The reaction [C4H9S]* + SiH(NMe2)3 → NMe2* + [C4H9S]SiH(NMe2)2 (SiH(NMe2)3 = tris(dimethylamino)silane) at a full inhibitor layer of butanethiol (bound by BuSH → C4H9S* + ½ H2; 5.7 per nm²), less one molecule per cell, on bare Ru(0001) (1.57 nm² cell, gas at 10 Pa) was studied in transition-state theory on r²SCAN+rVV10 (remark: not checked against measurements; from a constrained structure, not a true saddle; with estimated vibrations), where its log10 of the attempt frequency for reaction from the adsorbed state in s⁻¹ at 250 °C equals 10.4 and its log10 k$_{fwd}$ (k$_{fwd}$ in s⁻¹, adsorbed reactant) at 250 °C equals -32.5.
The reaction [C7H5O2]* + HfCl4 → Cl* + [C7H5O2]HfCl3 at a full inhibitor layer of benzoic acid (bound by PhCOOH + OH* → C7H5O2* + H2O; 3.4 per nm²) on amorphous SiO$_{2}$ film surface with an areal OH density of 4.1/nm² (1.45 nm² cell) was studied in r²SCAN+rVV10 (remark: not checked against measurements; an unconfirmed saddle; one patch of a glass that a learned potential made; the slab has a lower form), where its transition-state energy referenced to the reactants at infinite separation equals 0.29 eV and its ΔE‡ (from the adsorbed state) equals 1.30 eV.
Within r²SCAN+rVV10, iodoethane adsorbed on clean TiN(100) (1.16 nm² cell) (remark: not checked against measurements) is found to have a molecular adsorption energy, E(surface + molecule) − E(surface) − E(molecule) of -0.71 eV.
The reaction Hf(MeCp)2Me2 → Hf(MeCp)Me2* + MeCp* (Hf(MeCp)2Me2 = dimethylbis(methylcyclopentadienyl)hafnium) on clean Cu(111) (1.48 nm² cell) was studied in optB88-vdW//r²SCAN+rVV10 (remark: r2SCAN+rVV10 missed its lab check on barriers; the saddle may be that of another motion), where its ΔE‡ (from the adsorbed state) equals 1.48 eV and its transition-state energy referenced to the reactants at infinite separation equals 0.46 eV.
Within transition-state theory on rev-vdW-DF2//r²SCAN+rVV10, bis(ethylbenzene)molybdenum adsorbed on a full inhibitor layer of aniline (bound by aniline → C6H6N* + ½ H2; 2.7 per nm²) on bare W(110) (1.48 nm² cell) (remark: not checked against measurements; a structure isn't fully relaxed; with estimated vibrations) is found to have an activation energy of non-dissociative desorption at 250 °C (Arrhenius) of 0.74 eV, a log10 of the rate coefficient for molecular desorption in s⁻¹ at 150 °C of 9.7, a log10 of the rate coefficient for molecular desorption in s⁻¹ at 250 °C of 11.4 and a log10 of the rate coefficient for molecular desorption in s⁻¹ at 350 °C of 12.5.
The reaction Mo(cht)(CO)2* + H2 → Mo(cht)(CO)(H2)* + CO (with further changes of bonds) on a-HfO$_{2}$:OH (6.7 per nm²) with Mo(cht)(CO)$_{2}$* from the Mo(cht)(CO)$_{3}$ → Mo(cht)(CO)$_{2}$* + CO step (1.19 nm² cell, gas at 10 Pa) was studied in transition-state theory on rev-vdW-DF2//r²SCAN+rVV10 (remark: not checked against measurements; a higher saddle may lie on the way; a lower path may exist; one patch of a glass that a learned potential made; other bonds change too; the precursor's own reaction is doubtful; the reference surface relaxed to a lower form; the surface rearranged as it relaxed; with estimated vibrations), where its log10 of the net rate per site in s⁻¹ at 150 °C, for this reaction in the absence of competing ones equals -28.4, its log10 of the net rate per site in s⁻¹ at 250 °C, for this reaction in the absence of competing ones equals -22.4, its log10 of the net rate per site in s⁻¹ at 350 °C, for this reaction in the absence of competing ones equals -18.3 and its log10 of the net rate per site in s⁻¹ at 450 °C, for this reaction in the absence of competing ones equals -15.3.
Within transition-state theory on HSE06-D3(BJ)//r²SCAN+rVV10, the reaction C4H11O3Si* + H2 → Si(nBu)(OH)3 + H* at a full inhibitor layer of butyltrihydroxysilane (bound by Si(nBu)(OH)3 + OH* → SiC4H11O3* + H2O; 3.6 per nm²) on amorphous Al$_{2}$O$_{3}$ film surface with an areal OH density of 7.2/nm² (1.11 nm² cell, gas at 10 Pa) (remark: r2SCAN+rVV10 missed its lab check on layers' densities and losses; one patch of a glass that a learned potential made; the slab has a lower form) is found to have an E$_{a}$(from adsorbed state, 250 °C) in the Arrhenius rate law of 2.15 eV, a log10 k$_{fwd}$ (k$_{fwd}$ in s⁻¹, adsorbed reactant) at 250 °C of -11.8, a log10 of the rate constant of the reverse reaction in s⁻¹ at 250 °C of 7.3, an E$_{a}$,des of the gaseous product at 250 °C (Arrhenius) of 1.20 eV, a log10(k$_{des}$/s⁻¹) of the gaseous product at 250 °C of 8.9 and a log10 of the reaction probability at 250 °C of -24.7.
The reaction [C2H4S2]H* + Hf(NMe2)4 → [C2H4S2]Hf(NMe2)3* + HNMe2 (Hf(NMe2)4 = tetrakis(dimethylamido)hafnium) at a full inhibitor layer of 1,2-ethanedithiol (bound by ethanedithiol + NH2* → C2H5S2* + NH3; 3.4 per nm²) on a-Si$_{3}$N$_{4}$ slab terminated by NH$_{2}$ (4.3 nm⁻²) and NH (4.3 nm⁻²) (1.16 nm² cell) was studied in ωB97M-V//r²SCAN+rVV10 (remark: not checked against measurements; its edge-sharing tetrahedra may be unusually reactive; one patch of a glass that a learned potential made; the reference layer relaxed to a lower form; the slab has a lower form), where its ΔE$_{r}$ for forming the adsorbed products from the non-interacting reactants equals -2.05 eV and its net reaction energy with reactants and products at infinite separation equals -1.22 eV.
The reaction Hf(NMe2)4 → C8H23HfN4* + H* (by C-H scission, on the surface's metal atoms; Hf(NMe2)4 = tetrakis(dimethylamido)hafnium) at a full inhibitor layer of butanethiol (bound by BuSH → C4H9S* + ½ H2; 5.0 per nm²) on O-precovered Mo(110) (θ = 0.5 ML, threefold hollows, 2×1 structure) (1.82 nm² cell) was studied in rev-vdW-DF2//r²SCAN+rVV10 (remark: not checked against measurements; a product has no bond to the surface, and might desorb), where its ΔE$_{r}$ for forming the adsorbed products from the non-interacting reactants equals 1.12 eV.